| crystal | method | remark | log₁₀ of the rate coefficient in cm³ molecule⁻¹ s⁻¹ at 100 °C in the high-pressure limit | log₁₀ of the rate coefficient in cm³ molecule⁻¹ s⁻¹ at 200 °C in the high-pressure limit | log₁₀ of the rate coefficient in cm³ molecule⁻¹ s⁻¹ at 300 °C in the high-pressure limit | log₁₀ of the rate coefficient in cm³ molecule⁻¹ s⁻¹ at 400 °C in the high-pressure limit |
|---|---|---|---|---|---|---|
| the gas-phase abstraction GeCl4 + SiH3 → GeCl3 + SiH3Cl | transition-state theory with Eckart tunneling on CCSD(T)//ωB97X-D3(BJ) | this method's rates of abstraction were about tenfold off measurements; its basis overbinds saddles with such heavy atoms, so the barrier is probably too low | -17.2 | -16.1 | -15.4 | -14.9 |
| protonolysis reaction SiH2Cl2(g) + N2H4(g) → SiHCl2NHNH2(g) + H2(g) | transition-state theory with Eckart tunneling on ωB97M-V//ωB97X-D3(BJ) | this method missed its lab check on rates | -31.7 | -28.2 | -25.7 | -24.0 |